Calculated properties

HSE06 hybrid DFT gives CsPbDyI₆ in P312 (remark: 4f levels left out) a calculated band gap with spin-orbit coupling of 3.16 eV and a calculated least direct gap with spin-orbit coupling of 3.16 eV.
r²SCAN+rVV10 with HSE06 band edges gives Cmcm Sr2Ta2O7(010) on Pnnm FeSe2(101) a valence offset (film less substrate) of -1.85 eV and a conduction offset (film less substrate) of 0.96 eV.
r²SCAN+SOC gives Hf₂Co₃Ga in P6₃/mmc an orbital moments (spins along c, Hf) of -0.004 μB.
HSE06+SOC predicts that marcasite-type FeSe2 in Pnnm has a undoped carriers of each sign (900 K) of 6.2e+15 per cm³.
r2SCAN meta-GGA predicts that Ti₄Mn₃Al in P4/mmm has an elastic constant (C44) of 68.1 GPa.
HSE06+SOC predicts that holes in Sr3Ca3SnS8 in R-3m has a Seebeck coefficient at 600 K (doping 1e+18 per cm³) of 687 μV/K, a Seebeck coefficient at 600 K (doping 1e+19 per cm³) of 489 μV/K, a Seebeck coefficient at 600 K (doping 1e+20 per cm³) of 299 μV/K and a Seebeck coefficient at 600 K (doping 1e+21 per cm³) of 145 μV/K.
HSE06 hybrid DFT gives Cu substituting for Al in melt-quenched amorphous O₀.₆₂₅Al₀.₂₅Hf₀.₁₂₅ (averaged over sites) (remark: this method failed its lab check; a learned potential made the glass; the carrier often lies away from the defect) a transition level above valence band (+1/0) of 1.08 eV, a transition level below conduction band (+1/0) of 4.65 eV, a transition level above valence band (+1/-1) of 1.21 eV and a transition level below conduction band (+1/-1) of 4.52 eV.
r2SCAN meta-GGA gives Ni₁₂IrZn₃ in P4/mmm a field gradient Vzz (Ir) of -2.88 ×10²¹ V/m², a field gradient's asymmetry (Ir) of 0.00, a quadrupole coupling size (Ir) of 56.9 MHz and a highest NQR line (Ir) of 28.5 MHz.
r²SCAN with HSE06 band edges gives the B self-interstitial in chalcopyrite CuBSe₂ in I4̄2d (in the growth regime where the defect forms most readily) (remark: further charges may be stable) a formation energy with Fermi level at valence band top (charge +1) of 2.26 eV, a formation energy with Fermi level at valence band top (charge 0) of 3.35 eV, a formation energy with Fermi level at valence band top (charge -1) of 4.42 eV, a formation energy with Fermi level at valence band top (charge -2) of 6.27 eV and a formation energy with Fermi level at valence band top (charge -3) of 8.35 eV.
r2SCAN meta-GGA gives TaV2Te6 in C2/m (remark: With all its spins parallel, the crystal lies 4.1 meV per spin above this order in r2SCAN+rVV10, which is far less than in the model. So its spins don't follow the model, and none of these values can be relied on) a Curie Weiss temperature of 279 K and a fastest magnon speed of 36 km/s.
r2SCAN meta-GGA predicts that Na₃OsN₃ in Cmcm has a field gradient Vzz (Os) of 64.2 ×10²¹ V/m², a field gradient's asymmetry (Os) of 0.15, a quadrupole coupling size (Os) of 1335 MHz and a highest NQR line (Os) of 670 MHz.
r²SCAN+rVV10 shifted to the HSE06 gap gives K₂TlVTe₄ in I4̄2m a direct absorption at 589 nm of 21 per μm.
G0W0 from r²SCAN predicts that Ag7AsS6 in P213 (on the r2SCAN structure) has a calculated band gap of 1.68 eV.
r²SCAN+SOC predicts that MnCu5Zn6 in Immm has an orbital moments (spins along b, Mn) of 0.010 μB and an orbital moments (spins along c, Mn) of 0.011 μB.
HSE06+SOC predicts that holes in PbTi₂O₆ in C2/m has a Seebeck coefficient at 900 K (doping 1e+18 per cm³) of 803 μV/K, a Seebeck coefficient at 900 K (doping 1e+19 per cm³) of 604 μV/K, a Seebeck coefficient at 900 K (doping 1e+20 per cm³) of 406 μV/K and a Seebeck coefficient at 900 K (doping 1e+21 per cm³) of 214 μV/K.
r2SCAN meta-GGA gives CaScTaIr₂ in I4̄m2 a field gradient Vzz (Ir) of -28.4 ×10²¹ V/m², a field gradient's asymmetry (Ir) of 0.29, a quadrupole coupling size (Ir) of 560 MHz and a highest NQR line (Ir) of 284 MHz.
HSE06+SOC gives mobile electrons in copper gallium telluride (CuGaTe₂) in P3m1 a Seebeck coefficient at 300 K (doping 1e+18 per cm³) of -26 μV/K, a Seebeck coefficient at 300 K (doping 1e+19 per cm³) of -39 μV/K, a Seebeck coefficient at 300 K (doping 1e+20 per cm³) of -61 μV/K and a Seebeck coefficient at 300 K (doping 1e+21 per cm³) of -43 μV/K.
r2SCAN meta-GGA gives KAlP₄O₁₂ in C2/m (temperature: 300 K) a four phonon percent of heat carrying phonons scattering of 11 and a tunnelling percent of conductivity of 23.
r2SCAN meta-GGA gives Ca₁₃Ir₂ in P1̄ an electrons outside the atoms per formula unit of 0.43.
r²SCAN+rVV10 predicts that Cu₂HgSnTe₂Se₂ in C2 has a rms displacement along one axis at 0 K (Cu) of 0.054 Å, a rms displacement along one axis at 0 K (Hg) of 0.045 Å, a rms displacement along one axis at 0 K (Sn) of 0.040 Å, a rms displacement along one axis at 0 K (Te) of 0.040 Å and a rms displacement along one axis at 0 K (Se) of 0.044 Å.
r²SCAN+rVV10 gives Cs₂US₂Cl₂ in I4/mmm a volume of 34.9 Å³/atom.
r2SCAN meta-GGA predicts that YbHgSn in P6₃mc has a lowest plasmon of 10.82 eV and a width of hyperbolic range of 0.00 eV.
r2SCAN meta-GGA gives V₁₂Si₃P in Pmmm a shear modulus of 95.1 GPa, a Young's modulus of 248 GPa, a Poisson ratio of 0.30 and a universal anisotropy index of 0.05.
r²SCAN with hybrid band edges gives the a-TiO₁.₇₁N₀.₁₉/InGaAs₂ interface (remark: a learned potential made the glass; this method failed its lab check) an electron barrier of 1.414 eV.
r²SCAN+SOC predicts that NbWNi₁₄ in P4/mmm has an orbital moments (spins along c, W) of 0.004 μB and an orbital moments (spins along a, W) of 0.001 μB.
r2SCAN meta-GGA gives RuIrPdPt in P4mm a field gradient Vzz (Ir) of 0.36 ×10²¹ V/m² and a field gradient's asymmetry (Ir) of 0.00.
r²SCAN with HSE06 band edges gives interstitial Mg in bridgmanite (MgSiO3) in Pnma (remark: further charges may be stable) a transition level above valence band (+2/0) of 4.49 eV and a transition level below conduction band (+2/0) of 3.45 eV.
r2SCAN meta-GGA predicts that Sr₃Ag₂Au in Cmmm has a field gradient Vzz (Au) of -2.92 ×10²¹ V/m², a field gradient's asymmetry (Au) of 0.91, a quadrupole coupling size (Au) of 38.7 MHz and a highest NQR line (Au) of 21.9 MHz.
r2SCAN meta-GGA predicts that YTiTaIr2 in I-4m2 has a quadrupole coupling size (Ir) of 365 MHz and a highest NQR line (Ir) of 185 MHz.
r²SCAN with HSE06 band edges predicts that Mn substituting for Mg in magnesium silicon phosphide (MgSiP₂) in Pna2₁ (in the growth regime where the defect forms most readily) (remark: further charges may be stable) has a formation energy with Fermi level at valence band top (charge +2) of 0.75 eV and a formation energy with Fermi level at valence band top (charge 0) of 0.19 eV.
r²SCAN+SOC predicts that Rh₂CoGa in P4/mmm has an orbital moments (spins along c, Rh) of 0.037 μB and an orbital moments (spins along a, Rh) of 0.027 μB.
r²SCAN+rVV10 predicts that Y₃C₂ in P3̄m1 has a resistivity times mean free path along worst axis of 302 ×10⁻¹⁶ Ω m².